DFT results

We ran r2SCAN on a (101̄0) slab of Zr₃C₂N (P3̄1m, trigonal) (film thickness 14.6 Å) and found that its density of states N(E) averaged over approximately E_F ± 0.2 eV is 0.358 states/eV per atom.
We ran PBE on As substituting for Se in marcasite-type FeSe2 (Pnnm) (1 in 16) (remark: doubtful: the moment doesn't fit the electron count, so bands are partly filled on this k-mesh) and found that its calculated ε(lowest unoccupied) − ε(highest occupied) is 0.000 eV.
When a (001) slab of LiI (Fm3̄m, cubic) (film thickness 8.9 Å) is calculated with LDA, the calculated VBM–CBM gap is 4.13 eV. In experiments on bulk LiI (NaCl structure, Fm-3m), the band gap is 6.1 eV.
When a (010) slab of ordered CuIn₀.₅Al₀.₅O₂ (C2/m, monoclinic) (film thickness 6.1 Å) is calculated with PBEsol, the E_vac − E_VBM is 4.74 eV.
When VTi₂CN₂ (P3m1, trigonal) is calculated with PBEsol, the cell length a is 2.960 Å and the cell length c is 7.231 Å.
When a neutral Te vacancy in Sn3STe2 (P-3m1) (24-atom cell) is calculated with PBE, the calculated ε(lowest unoccupied) − ε(highest occupied) is 0.120 eV.
When the (0001) surface of hexagonal La2O3 (P-3m1) (6.2 Å film) is calculated with TPSS, the electron affinity χ is 1.53 eV. As measured, La2O3 (P-3m1) has an electron affinity of 1.9 eV.
We ran PBE on Pb substituting for Na in villiaumite (NaF) (1 out of 16) and found that its calculated widest gap in the density of states around E_F is 4.949 eV and its calculated ε(lowest unoccupied) − ε(highest occupied) is 0.000 eV. In the lab, undoped NaF (Fm-3m) shows a band gap of 11.5 eV.
We ran LDA on a (001) film of Mg2Zn (about 10 Å thick ({0001} on the underlying hexagonal axes), with Ag for the outermost Mg) and found that its work function Φ is 4.68 eV.
We ran PBE on a neutral S vacancy (4-fold site) in V4GeS8 (I-4m2) (26-atom cell) and found that its mean outward relaxation of the nearest neighbours around the defect is 0.031 Å and its largest host-atom relaxation distance is 0.326 Å.
We ran PBE on the (010) surface of HfTiSi2 (Pmc21) (15.4 Å film) and found that its density of states N(E) averaged over approximately E_F ± 0.2 eV is 0.608 states/eV per atom.
When Al₂ScN₃ (P3̄m1, trigonal) is calculated with PBE, the cell volume per atom is 11.2 Å^3/atom.